Calculated properties

| Crystal | System | Theory | Remark | Result |
|---|---|---|---|---|
| reaction of TaF₅ with SiHCl₃ to form Ta(SiCl₃)F₄ and HF in the gas phase | - | ωB97X-D3(BJ) | - | reaction entropy at 298 K and 1 bar -9.0 J/(mol K); zero-point contribution to the reaction enthalpy -2.5 kJ/mol |
| pristine molybdenum (110) substrate | surface Mo atom (bonded to 10 Mo, and to Cl and Mo of the adsorbate; 0.1 Å above the adsorbate-free surface's top heavy atom) beside the adsorbed product of the step MoO2Cl* → MoO2* + Cl* (earlier: MoO2Cl2 dissociates at its bond to Cl), at a coverage of 0.89/nm² | r²SCAN+rVV10 | the product may have lower forms | shortest bond length Mo-Mo 2.59 Å; longest bond length Mo-Mo 3.22 Å; bond length Mo-Cl (to the adsorbate) 2.52 Å; bond length Mo-Mo (to the adsorbate) 3.26 Å |
| the gas-phase dissociative ionization e⁻ + IrF(CO) → Ir(CO) + F⁺ + 2 e⁻ | - | B2GP-PLYP-D3(BJ)//ωB97X-D3(BJ) | not checked against measurements | thermochemical threshold energy at 0 K 21.39 eV |
| model SiOCH: methylated a-SiO₂, 2.8 Si-CH₃ nm⁻², 1.4 OH nm⁻² | reaction SiMe3(NHSiMe3) → hmds* + H* (by N-H scission, opening one of the surface's Si-O bonds; SiMe3(NHSiMe3) = hexamethyldisilazane), 1.45 nm² supercell | r²SCAN+rVV10 | not checked against measurements; one patch of a glass that a learned potential made; the slab may have a lower form | reaction energy (from the separated reactants to the adsorbed products) 1.00 eV |
| Si–H bond cleavage in SiH(SiH₃)₂-H (Si cluster model) by H2O in aqueous solution | microsolvated by 3 additional waters, in pure water, associative channel | DLPNO-CCSD(T)/CBS//B3LYP-D4 plus ωB97M-V/SMD solvation | this method missed its lab check; the change with temperature is unreliable | log10 of the Eyring rate per bond in s⁻¹ (80 °C, in pure water) -10.0; log10 of the Eyring rate per bond in s⁻¹ (160 °C, in pure water) -7.3 |
| reaction C₂H₆* → 2 CH₃* on Si-terminated tetragonal MoSi₂(112) | - | RPBE//rev-vdW-DF2 | - | energy of the transition state relative to the gas-phase reactant 2.19 eV |
| reaction N2* → 2 N* on Si-terminated C49-TiSi2(021) (axes a < c < b) | - | RPBE//rev-vdW-DF2 | not checked against measurements | reaction energy (each species adsorbed separately) -2.18 eV |
| N on O's site with added H near the interface of amorphous HfO2 on amorphous InGaZn4O7 | 0.5 Å into the amorphous InGaZn4O7 from interface 1 | HISS | one site in one model; shallow levels aren't counted; the passivant doesn't stay bonded at the defect; a nearby site is lower; a lower state of another sort isn't counted; includes a wider rearrangement of the stack; its depth differs with its charge | stable charge with the Fermi level at the VBM of amorphous InGaZn4O7 4 e; stable charge with the Fermi level at the CBM of amorphous InGaZn4O7 0.00 e |
| the reaction CH3C(C)CHC(CH)CH3* + O* → CH3C(C)CHC(C)CH3* + OH* on Ru(0001) | - | optB88-vdW//rev-vdW-DF2 | the same calculation in rev-vdW-DF2 missed its lab check | activation barrier from the separately adsorbed reactants 1.43 eV |
| freestanding polar orthorhombic (Pmn2_1) HfO₂ (110) slab with 3 cation layers | indices based on a 3.4 × 5.1 × 3.8 Å unit cell, bare surfaces | PBEsol on r²SCAN+rVV10 geometries | not checked against measurements | surface energy (mean of both faces) 1.3 J/m2; energy relative to the bulk monoclinic (P21/c) phase 763.8 meV per cation; energy of the crystal that it was cut from relative to the bulk monoclinic (P21/c) phase 115.1 meV per cation; magnitude of the difference between its faces' vacuum levels 0.00 eV |
| breaking of the silicon-silicon bond in Si(SiH₃)₂(OH)-SiH₃ (a molecular model of silicon) by the H₂F₃⁻ ion in water | 3 additional explicit water molecules, 1 M etchant, associative pathway, not the lowest path found | ωB97M-V/C-PCM//B3LYP-D4 | this method missed its lab check | Gibbs energy barrier at 25 °C (largest rise from the reactants or any minimum reached first) 90.5 kJ/mol |
| polar orthorhombic (Pca21) Hf₀.₅Zr₀.₅O₂ with Mg on 9.38% of the cation sites and compensating vacancies on 4.69% of the O sites | fully relaxed, single Zr₁₅Hf₁₄Mg₃O₆₁ SQS | r²SCAN+rVV10 | - | mean Bader charge of Mg 1.77 e; mean Bader charge of Hf 2.71 e; mean Bader charge of Zr 2.69 e; mean Bader charge of O -1.37 e |
| InGaZnO₄ (space group R3m) doped with 1.4×10²¹ cm⁻³ Al on 11.1% of the In sites | periodically doped crystal, Ga and Zn segregated by layer, neutral dopants, cell held at the pristine r2SCAN size and shape, no spin-orbit interaction | LAK on r²SCAN geometries | not checked against measurements | shift of the valence band edge on doping (aligned at the host's cores) 0.013 eV; spectral weight kept by the valence band edge 98 %; share of the valence band edge on Al 0.0 %; shift of the conduction band edge on doping (aligned at the host's cores) 0.015 eV; spectral weight kept by the conduction band edge 100 %; share of the conduction band edge on Al 1.1 % |
| fluorinated (-111) surface of monoclinic HfO₂ with 18.3 F atoms per nm² | reaction Hf* + 4 F* + 4 SiCl4(g) → Hf vacancy + HfCl4(g) + 4 SiFCl3(g) at a top Hf atom (originally bonded to already come out onto the surface, 6.3 Å from its site, and has 6 F), on a reconstructed surface, cell area 1.31 nm² | r²SCAN+rVV10 | this method missed its lab check on which materials etch; the surface has many rebuilt forms, and lower ones may exist; the surface is metastable, as it has a lower form | overall reaction energy per atom removed 1.44 eV |
| rutile TiO₂ | (101) film strained 50% of the way to the lattice of IrO2, space group P21/c, the ideal rutile cell's axes | PBEsol | not checked against measurements | lattice constant a 4.614 Å; lattice constant b 4.533 Å; lattice constant c 2.944 Å; volume per formula unit 30.79 Å³; largest deviation of a cell angle from 90° 0.3 degrees |
| polar orthorhombic (Pca21) ZrO2 with N on 3.12% of the anion sites and H on 3.12% of the anion sites | stress-free, Zr32O60N2H2 cell, single domain, axis 1 the long one and 3 along the polarization as counted from fluorite | LDA | not checked against measurements | piezoelectric constant e33 -1.38 C/m²; piezoelectric constant e31 -1.00 C/m²; piezoelectric constant e32 -1.56 C/m²; piezoelectric constant e15 -0.14 C/m²; piezoelectric constant e24 0.71 C/m² |